Calculated properties

formula	space group	system	theory	volume per atom [Å^3/atom]
C2H8ClNOSn	P-1, No. 2	-	rVV10	11
Fe-Zn-Al compound FeZn2Al6	P-62m, No. 189	(0001)-plane biaxial strain: -1%	PBEsol	15
LaGe	Cmcm	-	r²SCAN	27
YbPdAs (ytterbium palladium arsenide)	P-62m, No. 189	at a pressure of 6 GPa	MACE-MPA-0 (machine-learned potential)	18
SrSiCl6	Fm-3m, No. 225	-	LDA	31
V2Pt3	Immm	+3% biaxial strain in the (100) plane	PBEsol	15
Mg4Sn3GeAs8	P1, No. 1	-	PBEsol	27
Cr-Ru-Mg-Zn compound CrRu2MgZn	Pmmn, No. 59	-	PET-OMat-S (machine-learned potential)	14
Sr4GeSeI2	P2/m, No. 10	-	r2SCAN+D3(BJ)	36
ZrPt4S7Se3	P3m1, No. 156	-	r2SCAN+rVV10	20
Mg-Ag-Al compound Mg3Ag4Al	I4/mmm, No. 139	-	PET-MAD-S 1.6 (machine-learned potential)	17
RbRuS2	C2/c	at 6 GPa	r²SCAN	22